Computed values

[r²SCAN+rVV10 with PBEsol's Born charges and ε∞] Be-doped rock-salt MgO (1 Be replacing Mg in 16 formula units), (001) film clamped to the lattice of VN, space group Cm, pseudocubic axes a ≤ b, single domain at 0 K and fixed strain (remark: this method missed its lab check; r2SCAN+rVV10 misses the rise in permittivity seen in real (Be,Mg)O films): static relative permittivity εr (lowest principal value) = 8.67, middle eigenvalue of ε_static = 9.39, static dielectric constant κ along the highest-permittivity principal axis = 11.8
[transition-state theory on r²SCAN+rVV10] isolated C adatom on W(100) (remark: this method missed its lab check on barriers; the slab's magnetism may be an artefact): single-path hopping rate in the most favourable direction at 25 °C = 4.3e-19 s⁻¹, single-path hopping rate in the most favourable direction at 100 °C = 8.8e-13 s⁻¹, single-path hopping rate in the most favourable direction at 250 °C = 1.4e-05 s⁻¹, single-path hopping rate in the most favourable direction at 400 °C = 0.14 s⁻¹
[PBEsol] α-cristobalite SiO₂(101) surface with 4.9 single silanol groups per nm², band of the bend of CH bonded to two C and Hf (mixed with the C-C stretch of CH bonded to two C and Hf; the highest in wavenumber of 5 such; 2 modes per cell) at the reacting site before the step O-Hf(C5H5)(NMe2)2* → O-HfH(C5H5)(NMe2)* + MeN=CH2 (earlier: HfCp(NMe2)3 binds at O-H and loses NMe2 as HNMe2), simulation cell of 1.6 nm² (remark: not checked against measurements): IR intensity per cell from the dynamic dipole normal to the surface = 2.4 km/mol
[ωB97M-V/SMD//B3LYP-D4 with 12 explicit outer waters] aqueous half-reaction [Ce(HO2)3(H2O)4]⁺ + e⁻ ⇌ [Ce(HO2)3(H2O)3] + H2O, ligand, in any protonation state: peroxide (remark: the method's mean absolute error on like measurements is 0.19 V): standard redox potential (vs. SHE) = 0.87 V
[harmonic transition-state theory on optB88-vdW//rev-vdW-DF2] CH₃CNHCH₂(ads) → CH₃CNHCH(ads) + H(ads) on the Ir(111) surface (remark: the same calculation in rev-vdW-DF2 missed its lab check on barriers): log10(kf/s⁻¹) at 200 °C = 7.6, log10(kf/s⁻¹) at 300 °C = 8.5, log10(kf/s⁻¹) at 400 °C = 9.1, log10 of the reverse reaction rate per site in s⁻¹ at unit coverages and 300 °C = 6.4
[TASK on r²SCAN geometries] beryllium-doped R3m InGaZnO₄ with a dopant concentration of 3.1×10²¹ cm⁻³ (25% of the zinc sites), gallium and zinc occupying different crystal layers, neutral dopant superlattice, r2SCAN cell parameters of the undoped host, SOC excluded (remark: not checked against measurements): valence-band shift ΔEv relative to the undoped crystal, aligned at the host cores = -0.179 eV, VBM spectral weight = 70 %, beryllium character of the valence band edge = 0.2 %, conduction-band shift ΔEc relative to the undoped crystal, aligned at the host cores = 0.046 eV, conduction-band-edge spectral weight after doping = 99 %, fraction of the conduction band edge state on beryllium = 1.2 %
[HSE06 on r²SCAN geometries] amorphous In-Ga-Zn oxide (In:Ga:Zn = 2:1:3), O atom (bonded to 2 In and 2 Zn at 1.94 to 2.28 Å), defect-free, quenched sample 1 (remark: such values missed their lab check; a learned potential made the glass): nuclear quadrupole coupling constant C_Q of ¹⁷O = 1.66 MHz
[r²SCAN] interstitial H near the a-Al₂O₃/a-SiO₂ interface, amorphous SiO₂ layer, 3.5 Å away from interface 2, bonded to 1 oxygen when the charge is +1 and to 2 aluminum when it is -1 (remark: one site in one model; a metastable level in HSE06; not converged with the cell's size; its depth differs with its charge; the same calculation in HSE06 missed its lab check): Et − Ev (+1/0), a-Al₂O₃ = 4.25 eV